Computed values

* Si dangling bond (backed by two Si and one Ge) with N in place of the Si near the interface of SiO2 on Si0.5Ge0.5(001) strained to Si, 0.8 Å into the Si0.5Ge0.5 from interface 2: TASK (remark: one site in one model; one charge is only metastable; the same calculation in HSE06 missed its lab check) transition level above valence band of Si0.5Ge0.5 (0/-1) 0.82 eV